Computed values

amorphous InGaZnO4, O atom (bonded to 1 In and 3 Zn at 1.94 to 2.13 Å), non-defective cell, melt-quench realization 7; LAK on r2SCAN geometries (remark: such values missed their lab check; a learned potential made the glass; the sign means little, as η is near 1); electric quadrupole coupling constant C_Q of the O-17 nucleus 1.17 MHz
3C-SiC (space group F-43m, #216), P in an interstitial position (P_i), defect charge +5, carrier-phonon scattering not included; HSE06 (partly with r2SCAN force constants) + T-matrix and Boltzmann transport (remark: the same calculation in r2SCAN missed its lab check on dopants that give free carriers; the defect's scattering is probably a little low; may not be converged in the phonon mesh; rough, as it's largely extrapolated to long waves); κ_lat(300 K) at a defect concentration of 1×10²¹ cm⁻³ 119 W/mK
a-Al2O3 slab with 7.2 surface OH per nm², reaction OH* + triazole → C2H2N3* + H2O (triazole = 1,2,4-triazole), surface cell area 1.11 nm², p = 10 Pa; transition-state theory on r2SCAN+rVV10 (remark: this method missed its lab check on sticking probabilities; a lower path may exist; includes a surface proton's move; one patch of a glass that a learned potential made; other bonds change too; the slab has a lower form); log10 of the net rate per site in s⁻¹ at 150 °C, ignoring competing reactions -2.6; log10 of the net rate per site in s⁻¹ at 250 °C, ignoring competing reactions 0.9; log10 of the net rate per site in s⁻¹ at 350 °C, ignoring competing reactions 1.6; log10 of the net rate per site in s⁻¹ at 450 °C, ignoring competing reactions 1.4
amorphous 2:3:1 indium-gallium-zinc oxide, In atom (neighbours O at 2.17, 2.18, 2.19, 2.21 and 2.36 Å; H at 1.98 Å; nearest metal In at 2.98 Å; 1.98 Å from the defect) at an O vacancy holding one H (charge 0; as H on metal; the missing O was bonded to 1 In and 2 Ga; nearest metals Ga at 1.8 Å, Ga at 1.9 Å, In at 2.2 Å, Ga at 3.5 Å and Ga at 3.8 Å); r2SCAN (remark: a learned potential made the glass; this form is never the stable one in HSE06); integrated s spin density within the atom's PAW sphere 0.007 electrons; p contribution to the atom's net spin in its projector augmented-wave (PAW) sphere 0.009 electrons; d-projected spin population within the atomic PAW sphere 0.003 electrons